Calculated properties

[HSE06] substitutional gallium (Ga_Al) near the interface in an amorphous Al₂O₃-on-InGa₃Zn₂O₈ stack, both layers amorphous, 4.8 Å deep in the a-Al₂O₃ layer measured from interface 2, bonded to 5 O (remark: one site in one model; shallow levels aren't counted): stable charge across the gap of amorphous InGa3Zn2O8 = 0.00 e